| Crystal | System | Functional | Work function [eV] |
|---|---|---|---|
| L12 VPd3 (111) surface | film 6.6 angstroms in thickness | HSE06 | 4.7 |